* BiCu<sub>4</sub>O<sub>3</sub> (space group P4/nbm, tetragonal): r2SCAN+rVV10 net magnetization 0.0 Bohr magnetons per atom
* GaNbO3 (space group P21/m): DFT (r2SCAN) ρ<sub>calc</sub> 4.29 g/cm^3, energy above the convex hull of competing phases 169 meV per atom, crystal binding energy relative to isolated atoms 5.77 eV per atom, density of states at the Fermi energy 0.08 per eV per atom
* Pd<sub>8</sub>Be<sub>7</sub> (space group Pm-3m, cubic): DFT (r2SCAN) ΔE<sub>f</sub> -0.6 eV per atom
* Mg<sub>2</sub>Ga<sub>2</sub>O<sub>5</sub> (space group C2/m, monoclinic), non-spin-polarized: DFT (r2SCAN) computed electronic band gap 3.1 eV
* SrNiO(BO3) (space group Pnma): r2SCAN+U computed electronic band gap 1.1 eV
* LaAl<sub>3</sub>Te<sub>6</sub> (space group C2/c, monoclinic): r2SCAN+rVV10 energy above the convex hull of competing phases 3 meV per atom
* Zn2Ga2O5 (space group R3m): hybrid DFT (HSE06) computed direct band gap 2.98 eV
* Mg<sub>2</sub>ZnO<sub>3</sub> (space group R3m, rhombohedral): AFQMC on cohesion (against r2SCAN) AFQMC correction to the cohesive energy -0.06 eV per atom
* MoMn<sub>2</sub>C (space group Pnma, orthorhombic): DFT (r2SCAN) net magnetization 0.0 Bohr magnetons per atom
* MnFeB4 (space group Cmmm): DFT (r2SCAN) bulk modulus B 209 GPa
* Zn<sub>2</sub>OS (space group R3m, rhombohedral): r2SCAN+rVV10 ρ<sub>calc</sub> 4.85 g/cm^3, energy above the convex hull of competing phases 157 meV per atom, crystal binding energy relative to isolated atoms 3.49 eV per atom
* YScVFe<sub>3</sub> (space group P6<sub>3</sub>mc, hexagonal), double counting: fixed, bands: pbesol, kelvin: 600: PBEsol+DMFT at 600 K with a fixed double counting spectral weight on magnetic ions normalised to the total at the poorer edge of the DMFT energy gap, assigned 0 if there is no gap or a broad band sets it 0.00 %
* Li<sub>5</sub>N (space group C2/m, monoclinic), non-spin-polarized: DFT (r2SCAN) ρ<sub>calc</sub> 0.98 g/cm^3, crystal binding energy relative to isolated atoms 2.34 eV per atom, density of states at the Fermi energy 0.11 per eV per atom
* YbS<sub>2</sub> (space group Pa-3, cubic): DFT (r2SCAN) ρ<sub>calc</sub> 5.64 g/cm^3, energy above the convex hull of competing phases 195 meV per atom, crystal binding energy relative to isolated atoms 4.19 eV per atom
* HfTa2Sn3 (space group P212121): DFT (r2SCAN) ρ<sub>calc</sub> 12.00 g/cm^3, energy above the convex hull of competing phases 110 meV per atom, crystal binding energy relative to isolated atoms 5.40 eV per atom, density of states at the Fermi energy 0.52 per eV per atom
* Fe5Ga3 (space group I4/mmm): DFT (r2SCAN) net magnetization 1.6 Bohr magnetons per atom
* LiCoTaS<sub>3</sub> (space group P3m1, trigonal): r2SCAN+rVV10 net magnetization 0.0 Bohr magnetons per atom
* Mn2VS4 (space group P-1): r2SCAN+rVV10 cell volume per atom 17 Å³ per atom
* CsMnTe<sub>2</sub> (space group I-4m2, tetragonal): DFT (r2SCAN) highest magnetic moment on any atom 4.18 μB, magnetization 0.31 T, magnitude of the spin polarization at the Fermi level 100 %, FM stabilisation energy against the most favourable competing order 26 meV per magnetic atom
* Ge<sub>3</sub>N<sub>4</sub> (space group P2<sub>1</sub>/m, monoclinic): hybrid DFT (HSE06) computed direct band gap 2.42 eV, computed band gap including spin-orbit coupling 1.98 eV
* Sc2SnSe5 (space group P-1): r2SCAN+rVV10 ρ<sub>calc</sub> 4.86 g/cm^3, energy above the convex hull of competing phases 78 meV per atom, crystal binding energy relative to isolated atoms 4.50 eV per atom
* TiMnSi(101) surface (space group Pnma, orthorhombic): DFT (r2SCAN) surface formation energy 2.2 J m-2
* RaFe2O3(OH)2·9H2O (space group P-1): r2SCAN+U+rVV10 bulk modulus B 25 GPa
* KPF<sub>6</sub> (space group R-3, rhombohedral): hybrid DFT (HSE06) computed electronic band gap 10.1 eV
* Ni<sub>2</sub>MnGeO<sub>6</sub> (space group P-1, triclinic): r2SCAN+U net magnetization 0.1 Bohr magnetons per atom
* Cu<sub>2</sub>Fe<sub>2</sub>WS<sub>5</sub> (space group P1, triclinic): r2SCAN+rVV10 cell volume per atom 17 Å³ per atom
* Co<sub>2</sub>Zn<sub>3</sub> (space group I4/mmm, tetragonal): r2SCAN+rVV10 ρ<sub>calc</sub> 8.47 g/cm^3, energy above the convex hull of competing phases 78 meV per atom, crystal binding energy relative to isolated atoms 3.00 eV per atom, density of states at the Fermi energy 0.32 per eV per atom
* BiRh<sub>3</sub>S<sub>6</sub> (space group C2/m, monoclinic): r2SCAN+rVV10 computed direct band gap 0.40 eV
* Re<sub>2</sub>Si<sub>3</sub> (space group I4/mmm, tetragonal): DFT (r2SCAN) bulk modulus B 269 GPa
* Sc4As3 (space group P4/nmm): r2SCAN+rVV10 ΔE<sub>f</sub> -1.4 eV per atom
* Cu<sub>10</sub>ZnAl<sub>7</sub>Ti<sub>2</sub>Se<sub>20</sub> (space group I-4, tetragonal): DFT (r2SCAN) ρ<sub>calc</sub> 4.88 g/cm^3, energy above the convex hull of competing phases 41 meV per atom, crystal binding energy relative to isolated atoms 3.88 eV per atom, density of states at the Fermi energy 0.14 per eV per atom
* SrAg<sub>2</sub>F<sub>4</sub> (space group P4/mmm, tetragonal): r2SCAN+rVV10 cell volume per atom 14 Å³ per atom